Simulation summary

Compound  Space group  Theory  Remark  Result  experiment
CrKGeTe₃  P3̄1m, #162  DFT-PBE  -  volume 32.9 Å³ per atom  -
lautite (CuAsS)  -  DFT-r2SCAN  -  density 4.90 g/cm³; energy above competing phases -13 meV/atom; cohesive energy 3.48 eV/atom  CuAsS (lautite, Pna21): density 4.9 g/cm³ (measured)
ZnYCsTe₃  R3m, #160  DFT-HSE06  -  calculated least direct gap 1.93 eV  -
Fe₂Co₂Sr₄O₁₁  P2/m, #10  r²SCAN+U  -  volume 12.1 Å³ per atom  -
CoF₄  P1, #1  r²SCAN+U  the magnetic order is undecided  net magnetic moment 0.07 μB per atom  -
BaK₂GeS₄  Cc, #9  DFT-PBE  -  volume 29.1 Å³ per atom  -
Zr₄SmSr₃F₂₅  Cm, #8  PBE0  -  density 3.11 g/cm³; energy above competing phases 14 meV/atom  -
GaAlF4  F-43m  DFT-PBE  -  formation energy -2.79 eV per atom  -
BeTaB₂  Pnma, #62  DFT-r2SCAN  -  net magnetic moment 0.00 μB per atom  -
WTl₂O₄  I4/mmm, #139  DFT-HSE06  -  net magnetic moment 0.00 μB per atom  -
BiSr₂H  P4/mmm, #123  DFT-HSE06  -  calculated band gap 0.31 eV  -
Ta₅OsSe₃  Pmmn, #59  r²SCAN+rVV10  -  calculated band gap 0.00 eV  -